harmonic transition-state theory on r2SCAN+rVV10//rev-vdW-DF2 gives Al(CH3CH(CH2)CH3)2(acac)* → Al(CH3CH(CH2)CH3)(acac)* + CH3CH(CH2)CH3* on the Al/Ru-terminated RuAl(110) surface (acac: acetylacetonate) (remark: the same calculation in rev-vdW-DF2 missed its lab check on barriers; the slab's lower magnetic state isn't used) a lg(k_fwd/s⁻¹) at 200 °C of 4.6, a lg(k_fwd/s⁻¹) at 300 °C of 6.0, a lg(k_fwd/s⁻¹) at 400 °C of 7.0, a lg(k_rev/s⁻¹) at 300 °C, site-normalised, unit coverages of -1.1 and a log10 of the reactive sticking probability at 300 °C of 0.0.
r2SCAN meta-GGA predicts that an O atom (bonded to 3 Ga; 2.73 Å from the defect) at an O vacancy holding one H (charge +1; as H on metal; the missing O was bonded to 3 Ga; nearest metals Ga at 1.8 Å, Ga at 1.9 Å, Ga at 2.8 Å, Ga at 3.5 Å and Ga at 3.7 Å) in Ga-Zn-O in the amorphous phase (Ga:Zn at. ratio 2:1) (remark: not checked against measurements; a learned potential made the glass; includes a lasting rearrangement of the glass; without the cell's charged background, about 0.2 eV higher per unit of positive charge; with the core hole its sign may differ) has an O 1s binding energy shift in the initial-state approximation, relative to the O mean in the pristine film of 0.70 eV and an initial-state chemical shift of the O 1s XPS binding energy from the same atom's defect-free value of 0.06 eV.
HSE06-D3(BJ)//r2SCAN+rVV10 with a ωB97M-V cluster correction predicts that the etch step (*GeH)(*Si)2Si(OH) + H2O(g) → (*Si)2Si(OH)2 + *GeH2 (H2O breaking the Si-Ge dimer bond) on (100) surface of Si0.5Ge0.5 in the 2×1 reconstruction with one H at each end of every dimer (initial coordination shell of Si: O at 1.66 Å, two Si at 2.35 and 2.36 Å, Ge at 2.47 Å, rupture of the 2.47 Å bond, supercell area 1.22 nm²) (remark: not checked against measurements; one random arrangement of the alloy) has an initial-state adsorption energy E_ad (negative for binding) of -0.46 eV.
DFT (PBEsol) predicts that Ti72Al18C10 as a non-crystalline solid (from a melt-quench simulation) (remark: a learned potential made the glass) has a density (ρ) of 4.34 g cm⁻³.
r2SCAN meta-GGA predicts that the recoil ejection of TiCl2 from the surface of TiN(100) with each replaced N exchanged for 3 Cl, 2.8 per nm², starting from the bare surface (outward-normal kick to the whole TiCl2 group incl. shared ligands, 3 Ti-N and 5 Cl-Ti bonds to the surface, Ti 2.69 Å below the highest atom, 0.71 nm² cell, 0 K) has an average net atomic charge (Bader) per Ti atom bonded to it before the recoil is applied of 1.72 e.
r2SCAN+rVV10 on rev-vdW-DF2 geometries gives an ordered monolayer of the sulfonic acid C12H26O3S (R-SO3H → RSO3* + H*, R = dodecyl, H* on a surface anion) on clean GaN(10-10) surface (molecular coverage 3.04 nm⁻², 1 per periodic cell) (remark: not checked against measurements) a grafting energy per molecule from the vapour onto the ungrafted surface (favourable when negative) of -5.02 eV.
transition-state theory on r2SCAN+rVV10 with PBEsol's prefactor predicts that Zr/Pt(111) (single adatom, B step, triangular microfacet) (remark: this method missed its lab check on barriers; the adatom is metastable, as it's lower once it enters or rearranges the surface; the slab's magnetism may be an artefact; only a scale, as the barrier is under 3 kT) has a terrace site-to-site jump frequency per path at 400 °C of 1.5e+11 s⁻¹.
r2SCAN ΔSCF on r2SCAN+rVV10 geometries predicts that a C atom (in CHO2; bonded to H and 2 O) of the adsorbed product of the step OH* + HCOOH → O2CH* + H2O on hydroxylated w-ZnO(0001) with a bridging OH coverage of 5.6 nm⁻² (adsorbed at an areal density of 0.92/nm²) (remark: not checked against measurements; the slab has an unscreened polarization field; the product may have lower forms) has an initial-state term of the C 1s core-level binding-energy shift relative to C with one H and 2 O neighbours in gaseous HCOOH of -1.43 eV.
r2SCAN ΔSCF on r2SCAN+rVV10 geometries predicts that a surface In atom (bonded to 3 As, and to O of the adsorbate; 0.2 Å below the adsorbate-free surface's top heavy atom) beside the adsorbed product of the step H2O → OH* + H* (H2O dissociates at a bond to H) on bare InAs(110) (coverage 0.64 per nm²) (remark: its lab check passed, but had no case like this; its calibration, in a metal, may not carry over; the product may have lower forms) has a binding energy E_b of the indium 3d5/2 level with respect to the vacuum level of the surface without adsorbates (calibrated to one measured line) of 448.75 eV.
PBEsol on r2SCAN+rVV10 geometries predicts that the layered Ruddlesden-Popper perovskite Ba4Zr3O10 (biaxially strained (001) film (-2%), Cmce phase, ideal Ruddlesden-Popper axes with a ≤ b) (remark: not checked against measurements; the Ruddlesden-Popper cell can't hold tilts that may lower it) has a mean Born effective charge Z*_aa of Ba of 2.66 e, a mean Ba BEC along b of 2.66 e, a mean Ba Born charge Z* parallel to the c axis of 2.89 e, a mean Born effective charge Z*_aa of Zr of 6.12 e, a mean Zr BEC along b of 6.12 e and a mean Zr Born charge Z* parallel to the c axis of 5.49 e.
RPBE predicts that a 4-atom Ag cluster on Rh(111) (unreacted with the surface) (remark: the same calculation in r2SCAN+rVV10 missed its lab check) has an energy of the heaped or upright form relative to the flat-lying form of 0.51 eV.
PBEsol on rescaled r2SCAN geometries gives the V_Al–P complex in AlTi2C (P6_3/mmc) (P neighbouring 6 Ti and 6 Al, vacancy creation included, P from PH3 precursor giving off H2, Al removed to its elemental phase) (remark: not checked against measurements) a heat of solution without zero-point correction of -0.98 eV and an E_sol incl. r2SCAN ZPE of -1.18 eV.